Simulation summary

| compound | case | method | remark | kinetic energy of the projectile (at 1.3 fs) [eV] | kinetic energy of the projectile (at 8.9 fs) [eV] | kinetic energy of the projectile (at 16.5 fs) [eV] | kinetic energy of the projectile (at 24.2 fs) [eV] | kinetic energy of the projectile (at 32.7 fs) [eV] | kinetic energy of the projectile (at 43.6 fs) [eV] |
|---|---|---|---|---|---|---|---|---|---|
| Si(100)-2×1 fully covered by Cl-Si-Si-Cl dimers | one impact of a neutral 50 eV Xe atom, normal incidence, aim point 0.1 Å from the highest-lying Si, line–atom distances 0.75 Å (Cl, 1.9 Å above top) and 0.10 Å (Si, at top), 0 K slab, depth = distance below the highest host atom, negative when above | r2SCAN molecular dynamics | one trajectory, not a mean | 50.02 | 49.94 | 49.17 | 44.92 | 32.43 | 21.84 |